β-phase Si3N4(0001) with mixed surface termination, 6.0 NH2 plus 6.0 NH per nm², etch step (*N)2SiF2 + H2(g) → (*N)SiHF2 + *NH (H2 breaking the Si-N back bond; once the site has reacted with 1 HF; the site also has a dative bond to *NH2), 1.50 nm² cell | ωB97M-V//r2SCAN+rVV10 (remark: r2SCAN+rVV10 missed its lab check on barriers; other bonds change too) | reverse barrier: 1.89 eV
Ni3/Cu(100), lowest flat-lying form | r2SCAN+rVV10 | shortest Ni-Ni distance within the cluster: 2.32 Å | shortest distance to a surface Cu atom: 2.34 Å | net Bader charge on the cluster: -0.09 e | net Hirshfeld spin moment on the cluster: 2.4 μB | adhesion energy against the free cluster frozen in this shape (positive if bound): 7.69 eV
amorphous WO3 with 4.1 OH per nm² (a model of tungsten's native oxide), reaction Mo(C6H6)2 → C12H11Mo* + H* (by C-H scission), 1.46 nm² cell | optB88-vdW//r2SCAN+rVV10 (remark: r2SCAN+rVV10 missed its lab check on barriers; a higher saddle may lie on the way; a lower path may exist; an electron probably moves on adsorption; may be too low, as electrons probably enter the slab's coarsely sampled conduction band; one patch of a glass that a learned potential made; the adsorbed molecule is an ion; the path was followed in a higher electronic state) | activation barrier (from the adsorbed state): 1.67 eV
bare p(2x2) Si(100) slab with buckled Si–Si dimers, band of the Hf-Cl stretch of Cl bonded to Hf (the higher in wavenumber of 2 such; one mode per cell) at the reacting site after the step HfCl4 → HfCl3* + Cl*, 1.2 nm² cell | rev-vdW-DF2 (remark: not checked against measurements; the product may have lower forms) | infrared intensity (per cell, field normal to the surface): 17 km/mol